First-principles data

| compound | system | method | result |
|---|---|---|---|
| m-zirconia | Ta substitutional on Zr adjacent to a Ca substitutional on Zr, q = -2, S = 1/2, approximately C1 symmetry | DD-PBE0 on HSE06 geometries | integrated spin density summed over all Ca sites 0.00 electrons; integrated spin density summed over all O sites 0.25 electrons; integrated spin density summed over all Ta sites 0.62 electrons; integrated spin density summed over all Zr sites 0.13 electrons |
| monoclinic gallium oxide | Ga vacancy adjacent to a Ca substitutional on Ga, -1 charge state, spin-1/2, at Ga sites with 4 and 6 O neighbors at average distances of 1.84 and 2.00 Å respectively, near-C1 symmetry | r2SCAN on HSE06 geometries | integrated spin density summed over all Ca sites 0.00 electrons; integrated spin density summed over all Ga sites 0.00 electrons; integrated spin density summed over all O sites 1.00 electrons |